First-principles data

| Formula | Case | Theory | Remark | ΔE‡_elec(gas) contribution to ΔG‡ (25 °C) [kJ mol⁻¹] | Contribution of implicit solvation to the free energy of activation at 25 °C [kJ mol⁻¹] | ΔZPE term of the free-energy barrier ΔG‡ at 25 °C [kJ mol⁻¹] | Thermal enthalpy term in the activation free energy at 25 °C [kJ mol⁻¹] | −TΔS‡ at 25 °C [kJ mol⁻¹] |
|---|---|---|---|---|---|---|---|---|
| Sn–O bond cleavage in Sn(OH)<sub>3</sub>-OSn(OH)<sub>3</sub> (a cluster model of SnO<sub>2</sub>) by OH⁻ in aqueous solution | microsolvated by 4 additional H2O, c(etchant) = 1 mol/L, bond hydrolysis | ωB97M-V/SMD//B3LYP-D4 | this method missed its lab check; the metal has fewer neighbors than in many solids, so may react far more easily than its film; the metal may hold too few waters; ωB97M-V's barriers on metals are below measured ones; forms with a further bridge, which can be much lower, were left out | 39.7 | 1.9 | -0.7 | -3.2 | 6.3 |
| Ge–O bond cleavage in GeF<sub>3</sub>-OGe(OH)<sub>3</sub> (a cluster model of GeO<sub>2</sub>) by HF together with H<sub>3</sub>O⁺ in aqueous solution | associative route in 1 M pre-associated etchant with 3 extra explicit solvent waters | ωB97M-V/SMD//B3LYP-D4 | this method missed its lab check | 42.5 | -3.3 | -0.9 | -3.1 | 5.4 |
| wet-etch step in which aqueous H<sub>3</sub>PO<sub>4</sub> breaks the Ge-O bond of GeH(GeH<sub>3</sub>)<sub>2</sub>-OH (a cluster representing germanium) | 3 extra explicit H2O, [etchant] = 1 M, associative pathway | ωB97M-V/SMD//B3LYP-D4 | this method missed its lab check; rough, as its top isn't a saddle | -9.1 | 0.1 | 4.3 | 2.4 | 49.1 |
| the aqueous cleavage of the Si-H bond of Si(SiH3)(SnH3)(OH)-H (a cluster model of SiGeSn) by OH⁻ | 3 further explicit waters, etchant at 1 mol/L, associative path | ωB97M-V/SMD//B3LYP-D4 | this method missed its lab check | 73.1 | -15.4 | -10.8 | -4.5 | 12.9 |
| aqueous cleavage of the Si-O bond of Si(CH3)2-O in the ring Si(CH3)2O(SiH2O)2 (a cluster model of a low-k organosilicate) by acid hydrolysis with H3O⁺ | with 3 extra water molecules treated explicitly, 1 mol L⁻¹ etchant, direct pathway involving no adduct | ωB97M-V/SMD//B3LYP-D4 | this method missed its lab check; probably too high, as the hydronium must stay beside the bond | 7.8 | 29.8 | 5.8 | -2.7 | 59.6 |
| Si–O bond cleavage in Si(OSiH<sub>3</sub>)<sub>2</sub>F-OSiH<sub>3</sub> (a cluster model of SiO<sub>2</sub>) by H<sub>2</sub>F<sub>3</sub>⁻ in aqueous solution | 3 extra explicit H2O, [etchant] = 1 M, associative pathway | ωB97M-V/SMD//B3LYP-D4 | this method missed its lab check | -52.3 | 27.8 | 10.0 | -0.9 | 60.6 |
| aqueous cleavage of the Si-Si bond of Si(SiH3)(CH3)(OH)-SiH3 (a cluster model of silicon with carbon) by OH⁻ | 3 extra explicit H2O, [etchant] = 1 M, associative pathway | ωB97M-V/SMD//B3LYP-D4 | this method missed its lab check; B3LYP-D4 and ωB97M-V disagree, so the saddle may be misplaced | 54.5 | 1.4 | -3.3 | -1.4 | 1.5 |
| Ga–N bond scission in Ga(OH)<sub>2</sub>(H<sub>2</sub>O)-NHGa(OH)<sub>2</sub>(H<sub>2</sub>O), a molecular model of GaN, via acidic hydrolysis with H<sub>3</sub>O⁺ in water | microsolvated by 3 additional H2O, c(etchant) = 1 mol/L, bond hydrolysis | ωB97M-V/SMD//B3LYP-D4 | this method missed its lab check; the metal has fewer neighbors than in many solids, so may react far more easily than its film; the metal may hold too few waters; ωB97M-V's barriers on metals are below measured ones; forms with a further bridge, which can be much lower, were left out | 55.8 | 19.0 | -8.7 | -0.3 | -0.9 |